First-principles data

We ran DFT (r2SCAN) on Mo4GaAlC2 in P-6m2 and found that its theoretical band gap is 0.00 eV.
When CsCd(NO2)3 in R3 is calculated with hybrid DFT (HSE06), the theoretical band gap is 4.21 eV.
We ran DFT (r2SCAN) on CuCd2AlTe4 in I-42m and found that its theoretical band gap is 1.29 eV.
We ran r2SCANh on Cd7SnSi8As4P12 in P1 and found that its theoretical band gap is 0.22 eV.
We ran hybrid DFT (HSE06) on Sr12YCu12Sc11Se36 in C2/m and found that its theoretical band gap is 1.58 eV.
We ran evGW0 on Na3Sr3Bi2P in P-62m and found that its theoretical band gap is 1.61 eV.
When SrGa2 in P6/mmm is calculated with DFT (r2SCAN), the theoretical band gap is 0.00 eV.
We ran hybrid DFT (HSE06) on stibnite-type BiSbSe3 and found that its theoretical band gap is 1.33 eV.
We ran hybrid DFT (HSE06) on CuPt-ordered GaAlAs2 and found that its theoretical band gap is 1.72 eV.
We ran HSE06+D3 on Rb3K3Zn4Sn3Se13 in R3m and found that its theoretical band gap is 2.27 eV. Measurements on Rb3K3Zn4Sn3Se13 (trigonal) find a band gap of 2.6 eV (single crystal).
We ran hybrid DFT (HSE06) on CaGd2BeO5 in Pna21 and found that its theoretical band gap is 5.76 eV.
We ran hybrid DFT (HSE06) on Rb4SeS in P4/mmm and found that its theoretical band gap is 2.83 eV.
We ran an optimally tuned hybrid with spin-orbit coupling on MgZnTe2 in P-4m2 and found that its theoretical band gap is 2.90 eV.
When Ca2GaPbN in P21/m is calculated with hybrid DFT (HSE06), the theoretical band gap is 0.00 eV.
When BaAu2SnS4 in C2221 is calculated with G0W0 with spin-orbit coupling, the theoretical band gap is 1.70 eV.
We ran hybrid DFT (HSE06) on anti-Ruddlesden-Popper Sr4P2O and found that its theoretical band gap is 1.92 eV.